Simulation summary

1. cubic rocksalt (B1) GaN with beryllium and hafnium substituting 4.17% and 4.17% of the cations, respectively, cell and ions relaxed to zero stress, single Ga44Be2Hf2N48 SQS cell: r2SCAN+rVV10 mean atomic charge of Ga from Bader analysis 1.75 e, mean atomic charge of Hf from Bader analysis 2.46 e, mean atomic charge of Be from Bader analysis 1.73 e, mean atomic charge of N from Bader analysis -1.78 e
2. wurtzite GaN with Be on 4.17% of the cation sites and Zr on 4.17% of the cation sites, stress-free, one quasi-random Ga44Be2Zr2N48 cell: r2SCAN+rVV10 mean atomic charge of Ga from Bader analysis 1.66 e, mean atomic charge of Be from Bader analysis 1.73 e, mean atomic charge of Zr from Bader analysis 2.31 e, mean atomic charge of N from Bader analysis -1.69 e